First-principles data

| compound | space group | system | method | calculated band-gap energy [eV] |
|---|---|---|---|---|
| PbTh(11-20) surface | R-3m, #166 | film 5.2 angstroms in thickness | r2SCAN+SOC | 0.0 |